Simulation summary

ωB97X-D3(BJ) run on the product complex of the gas-phase ligand exchange Ru(CH3)Cp(CO)2 + BH3 → RuHCp(CO)2 + BH2CH3, singlet finished: distance between the B and C atoms that become bonded in the reaction = 1.60 angstrom, Mayer bond order of the new B–C bond made by the reaction = 1.11
r2SCAN+rVV10 run on orthorhombic antipolar HfO2 (space group No. 61, Pbca) containing iron on 18.8% of its cation sites and charge-balancing oxygen vacancies on 4.69% of its O sites, stress-free, one quasi-random Hf26Fe6O61 cell (remark: not checked against measurements) finished: relative energy with respect to the ferroelectric Pca2_1 phase = -9.6 meV per formula unit
r2SCAN+rVV10 run on clean β-Si3N4(0001) surface, gain peak (mostly the N-C stretch of CH3 bonded to N) in the infrared difference spectrum (after less before, reacting groups only, field normal to the surface, 20 cm-1 line width) of the step Hf(NEtMe)4 → Hf(NEtMe)3* + NEtMe*, 1.5 nm² cell (remark: not checked against measurements; the product may have lower forms) finished: IR band strength gained per cell, quoted for a single line with the same peak height = 25 km/mol
HSE06 on r2SCAN geometries run on gallium monoarsenide (F-43m), (111) nanotwin three interplanar spacings thick, both faces together (remark: not checked against measurements) finished: fault energy per unit area = 42.9 mJ/m²